Formula	Case	Theory	Length of the breaking Cl-Si bond in the transition state [Å]	ν_imag of the transition state (magnitude, slab frozen) [cm-1]	q_Bader(ads) at the TS [e]	Zero-point energy correction to the forward activation energy [eV]
reaction SiH2Cl2* → SiH2Cl* + Cl* on Si-terminated MnP-type RhSi(011) (axes b < a < c) precovered with 8.8 Cl per nm²	in-plane cell area 1.58 nm²	rev-vdW-DF2	2.37	138	-0.06	-0.03